Crystal	Space group	Case	Functional	Net p spin on the atom (in its PAW sphere) [electrons]
θ-Al2O3	C2/m	N on O's site next to a vacancy of Al, charge +3, spin 1/2, on the Al site with 4 O at a mean 1.77 Å and the O site with 3 Al at a mean 1.83 Å, about Cs symmetry, nucleus: O with 1 N at 1.34 Å and 3 Al at 2.15 to 2.17 Å, 1.34 Å from the atom with the most spin	DFT-HSE06	0.100